We ran rev-vdW-DF2 on WMoSe4 (P-3m1) (+3% biaxial strain in the (0001) plane, other dimensions held) and found that its strain energy is 23.69 meV/atom and its average in-plane stress (σ_xx + σ_yy)/2 (tensile > 0) is 5.928 GPa.

We ran SevenNet-0 (machine-learned potential) on TiSiO4 (Cmmm) (+0.8% biaxial strain in the (001) plane) and found that its strain energy is 1.400 meV/atom and its average in-plane stress (σ_xx + σ_yy)/2 (tensile > 0) is 2.974 GPa.

We ran AM05 on ordered HgSe0.5Te0.5 (P-4m2) (uniaxial ε_[001] = -4.5%, ε_⊥ = 0) and found that its strain energy is 11.38 meV/atom and its axial stress under uniaxial loading (tensile positive) is -2.523 GPa.

When Zn2SO (Cm) ([001]–[100] shear strain: +1.5%) is calculated with MACE-MPA-0 (machine-learned potential), the strain energy is 0.325 meV/atom and the τ_shear is 0.433 GPa.

When half-Heusler TiNiSi (+0.8% uniaxial strain parallel to [111]) is calculated with DFT (PBEsol), the strain energy is 0.600 meV/atom and the axial stress under uniaxial loading (tensile positive) is 2.135 GPa.

We ran SevenNet-0 (machine-learned potential) on Sc5AlIn2N8 (P2) ((001) in-plane biaxial strain of -2.25%) and found that its strain energy is 15.19 meV/atom and its average in-plane stress (σ_xx + σ_yy)/2 (tensile > 0) is -9.803 GPa.

When AgIn (Pm) ((001) plane strained biaxially by +1.6%, remaining dimensions unchanged) is calculated with DFT (PBEsol), the strain energy is 4.851 meV/atom and the average in-plane stress (σ_xx + σ_yy)/2 (tensile > 0) is 2.328 GPa.

When In3GaTe2Se2 (F222) (+1% uniaxial strain parallel to [001]) is calculated with WC, the strain energy is 0.397 meV/atom and the axial stress under uniaxial loading (tensile positive) is 0.426 GPa.

We ran PET-MAD-S 1.6 (machine-learned potential) on cesium hexachlorogermanate (Cs2GeCl6) (Fm-3m) ((001) plane strained biaxially by -2.25%, remaining dimensions unchanged) and found that its strain energy is 3.064 meV/atom and its average in-plane stress (σ_xx + σ_yy)/2 (tensile > 0) is -0.738 GPa.

When chalcopyrite CuInSe2 (I-42d) (+2% biaxial strain in the (001) plane) is calculated with DFT (PBEsol), the strain energy is 3.460 meV/atom and the average in-plane stress (σ_xx + σ_yy)/2 (tensile > 0) is 1.183 GPa.

When cubic BTO (Pm-3m) ((001) plane strained biaxially by +2.4%, remaining dimensions unchanged) is calculated with DFT (PBE), the strain energy is 15.96 meV/atom and the average in-plane stress (σ_xx + σ_yy)/2 (tensile > 0) is 7.919 GPa.

When Al5PAs2Sb2 (Cm) (-1.2% uniaxial strain parallel to [001]) is calculated with PET-MAD-S 1.6 (machine-learned potential), the strain energy is 1.309 meV/atom and the axial stress under uniaxial loading (tensile positive) is -1.389 GPa.

We ran PET-MAD-S 1.6 (machine-learned potential) on SnSiC2 (P-4m2) (+1.6% uniaxial strain along [100]) and found that its strain energy is 3.267 meV/atom and its axial stress under uniaxial loading (tensile positive) is 5.065 GPa.

We ran PW91 on CuPt-ordered Ga0.5Al0.5As (R3m) ((0001) in-plane biaxial strain of -1%) and found that its strain energy is 2.344 meV/atom and its average in-plane stress (σ_xx + σ_yy)/2 (tensile > 0) is -1.558 GPa.

We ran DFT (PBE) on titania (TiO2) (Fd-3m) (-1.6% uniaxial strain parallel to [001]) and found that its strain energy is 0.732 meV/atom and its axial stress under uniaxial loading (tensile positive) is -0.534 GPa.

We ran MACE-MPA-0 (machine-learned potential) on TiNbAl6 (C2/m) ((100) in-plane biaxial strain of -2%) and found that its strain energy is 14.32 meV/atom and its average in-plane stress (σ_xx + σ_yy)/2 (tensile > 0) is -7.793 GPa.

We ran PET-OMAD-S (machine-learned potential) on hexagonal zinc sulphide (-2.4% uniaxial strain parallel to [11-20]) and found that its strain energy is 3.417 meV/atom and its axial stress under uniaxial loading (tensile positive) is -2.356 GPa.

When Cd8SSe4Te3 (P3m1) ((0001) in-plane biaxial strain of -1%) is calculated with Stillinger-Weber (force field), the strain energy is 1.756 meV/atom and the average in-plane stress (σ_xx + σ_yy)/2 (tensile > 0) is -0.962 GPa.

We ran PET-OMat-S (machine-learned potential) on InMnO3 (P63/mmc) (-1.6% biaxial strain in the (0001) plane) (remark: not the ground state) and found that its strain energy is 5.434 meV/atom and its average in-plane stress (σ_xx + σ_yy)/2 (tensile > 0) is -4.591 GPa.

When strontium chromium rhenium oxide (Sr2CrReO6) (Fm-3m) ((110) in-plane biaxial strain of +1.2%) is calculated with SevenNet-0 (machine-learned potential), the strain energy is 1.687 meV/atom and the average in-plane stress (σ_xx + σ_yy)/2 (tensile > 0) is 1.912 GPa.

When NiCu (C2/m) (+1.2% uniaxial strain parallel to [010]) is calculated with CHGNet 0.3.0 (machine-learned potential), the strain energy is 0.626 meV/atom and the axial stress under uniaxial loading (tensile positive) is 1.384 GPa.

We ran rigid-ion Morse (force field) on NiAs-type barium monoxide ((0001) in-plane biaxial strain of -0.5%) and found that its strain energy is 0.337 meV/atom and its average in-plane stress (σ_xx + σ_yy)/2 (tensile > 0) is -0.522 GPa.

When wurtzite GaSb (P63mc) (+0.5% biaxial strain in the (0001) plane) is calculated with r2SCAN meta-GGA, the strain energy is 0.423 meV/atom and the average in-plane stress (σ_xx + σ_yy)/2 (tensile > 0) is 0.649 GPa.

When ordered Hf0.5Zr0.5O2 (I-4m2) ([110]–[001] shear strain: +1.5%) is calculated with optB88-vdW, the strain energy is 0.215 meV/atom and the τ_shear is 0.329 GPa.